Tl2TeO6 (space group P2_12_12_1) | r2SCAN+rVV10 | volumetric mass density 8.73 g/cm³ | E_hull (compound itself excluded from the hull) 9 meV per atom | E_coh 3.71 eV atom⁻¹
LiAsN2 (space group I-42d) | r2SCAN meta-GGA | formation enthalpy -0.24 eV atom⁻¹
Ga2O3 (gallium sesquioxide) (space group Cc), (110) surface | r2SCAN meta-GGA (remark: may be polar) | surface formation energy 1.03 J/m2
Si2Sb2Te (space group P3m1) | r2SCAN+rVV10 | formation enthalpy 0.04 eV atom⁻¹
V9In2Bi intermetallic (space group P-3c1) | r2SCAN meta-GGA | largest site-resolved magnetic moment 1.69 μ_B | saturation magnetization 0.00 T | abs(P(EF)) 0.00 % | ferromagnetic stabilization energy relative to the lowest competing magnetic order -103 meV per magnetic atom
BiZn2Mn2GaTe4 (space group R3m) | HSE06 hybrid DFT | computed minimum vertical gap between the valence and conduction bands 0.72 eV
NaYV2O6 (sodium yttrium vanadium oxide) (space group Pmn2_1), double counting: following, bands: r2scan, kelvin: 600 | r2SCAN+DMFT at 600 K, paramagnetic | Eg (DMFT, paramagnetic) 0.0 eV | largest long-lived local moment of the paramagnet along a single axis from dynamical mean-field theory 0.50 μ_B | maximum instantaneous local moment along a single axis (DMFT) 1.56 μ_B
Ti3MoN5 (titanium molybdenum nitride) (space group P2/m) | r2SCAN meta-GGA | volumetric mass density 5.78 g/cm³ | E_coh 6.29 eV atom⁻¹ | DOS at EF 0.23 per eV per atom
NbIn5Al intermetallic (space group Pm) | r2SCAN meta-GGA | V/N 23.7 Å^3/atom
FeGa2Al6 intermetallic (space group P-62m) | r2SCAN meta-GGA | volumetric mass density 4.27 g/cm³ | E_hull (compound itself excluded from the hull) 57 meV per atom | E_coh 3.59 eV atom⁻¹ | DOS at EF 0.23 per eV per atom
Cu3SiO5 (space group C2) | r2SCAN meta-GGA | largest site-resolved magnetic moment 0.61 μ_B | saturation magnetization 0.00 T | ferromagnetic stabilization energy relative to the lowest competing magnetic order -56 meV per magnetic atom
HfTi8PbSi2C6 (space group P-3m1) | r2SCAN meta-GGA | modulus of rigidity 112.4 GPa | E-modulus 278 GPa
Fe3SnSi (iron tin silicide) (space group P-6m2) | r2SCAN meta-GGA | largest site-resolved magnetic moment 2.66 μ_B | saturation magnetization 1.10 T | abs(P(EF)) 43 % | ferromagnetic stabilization energy relative to the lowest competing magnetic order 20 meV per magnetic atom
ZnNb2Se4 (zinc niobium selenide) (space group Pnnm), no spin | r2SCAN+rVV10 | volumetric mass density 6.82 g/cm³ | E_coh 4.63 eV atom⁻¹
rock-salt lead monoselenide(100) surface | r2SCAN+rVV10 | ionization potential 4.59 eV
Ni2TaSi (nickel tantalum silicide) (space group Cmcm) | r2SCAN meta-GGA | V/N 12.6 Å^3/atom
Ti3Nb2Mn5 (space group P-3m1) | r2SCAN meta-GGA | V/N 14.5 Å^3/atom
MnNi2 intermetallic (space group I4/mmm), compare: mixture | PBEsol against the same mixture relaxed again | ΔE vs. competing-phase mixture (PBEsol) 28 meV per atom
Ta15MnC16 (tantalum manganese carbide) (space group Im-3m) | r2SCAN meta-GGA | modulus of rigidity 211 GPa | E-modulus 519 GPa
delafossite copper(I) gallium oxide | r2SCAN+U+rVV10 | net magnetization 0.00 Bohr magnetons per atom
WNiP (tungsten nickel phosphide) (space group P-62m) | DFT (PBEsol) | formation enthalpy -0.46 eV atom⁻¹
K3TmSb2 (potassium thulium antimonide) (space group Ia-3) | r2SCAN meta-GGA (remark: 4f moments left out) | net magnetization 0.00 Bohr magnetons per atom
Ti3OsIr intermetallic (space group P4mm) | r2SCAN meta-GGA | V/N 15.0 Å^3/atom
MgNiCr4S8 (magnesium nickel chromium sulfide) (space group I-4m2), (001) surface | r2SCAN meta-GGA (remark: may be polar) | surface formation energy 0.78 J/m2